Simulation summary

LaPdGa intermetallic in #12 by SevenNet-l3i5 (machine-learned potential) -> formation enthalpy -0.8 eV/atom
Ca₄Cu₄As₂BiSb in #44 by HSE06 -> formation enthalpy -0.8 eV/atom
indium gallium antimonide (In₂Ga₅Sb₇) in #119 by PET-OMAD-S (machine-learned potential) -> formation enthalpy -0.1 eV/atom
Zr₃CN in #155 by PBEsol -> formation enthalpy -1.1 eV/atom
Cu₃Ga₂ intermetallic in #12 by SCAN+rVV10 (remark: doubtful: it includes the strain energy of another functional's geometry) -> formation enthalpy -0.1 eV/atom
HfTa₃Nb₄ intermetallic in #123 by r²SCAN-L -> formation enthalpy 0.0 eV/atom
TaSi₃CGe₃ in #160 by HSE06 -> formation enthalpy 0.3 eV/atom
cesium potassium silver oxide (CsK₂AgO₂) in #139 by PBEsol -> formation enthalpy -1.0 eV/atom
rubidium hexachloroplumbate in #225 by MS-B86bl -> formation enthalpy -1.3 eV/atom; vs experimental value: formation enthalpy = -1293 kJ/mol (single crystal, 298 K)
Be₃Mg₃S₅Te in #156 by SCAN+rVV10 -> formation enthalpy -1.3 eV/atom
calcium zirconium phosphide (CaZrP) in #129 by LDA (remark: doubtful: it includes the strain energy of another functional's geometry) -> formation enthalpy -1.0 eV/atom
Ti5Co in P4/mmm by PBEsol -> formation enthalpy -0.1 eV/atom
potassium tantalum telluride (K₃TaTe₄) in #217 by SCAN+rVV10 -> formation enthalpy -0.8 eV/atom
Pb6CdSe7 in I4/mmm by WC (remark: doubtful: it includes the strain energy of another functional's geometry) -> formation enthalpy -0.5 eV/atom
Na3AuC4N4 in R3c by PET-OMat-S (machine-learned potential) -> formation enthalpy -0.1 eV/atom
HfPtZn₂ intermetallic in #225 by r2SCAN -> formation enthalpy -0.5 eV/atom
W₂SiP in #99 by PBEsol -> formation enthalpy -0.4 eV/atom
Zr3MoPt2 in P4/mmm by LDA (remark: doubtful: it includes the strain energy of another functional's geometry) -> formation enthalpy -0.7 eV/atom
CuPbGeAs₃ in #1 by r2SCAN -> formation enthalpy 0.0 eV/atom
Cs3RbH4Po4 in Imm2 by r²SCAN+SOC (remark: doubtful: it includes the strain energy of another functional's geometry) -> formation enthalpy -0.6 eV/atom
Cs2SeN2 in R-3m by MACE-MPA-0 (machine-learned potential) (remark: doubtful: it relaxed to a cell whose proportions differ from the given one's by over 8%) -> formation enthalpy -0.7 eV/atom
tristrontium silicate in #215 by PBEsol (remark: doubtful: two programs disagree under PBEsol) -> formation enthalpy -3.0 eV/atom
Y₅RuAl₄ intermetallic in #123 by r2SCAN -> formation enthalpy -0.5 eV/atom
rubidium sodium hydride (Rb₅NaH₆) in #189 by r2SCAN -> formation enthalpy -0.2 eV/atom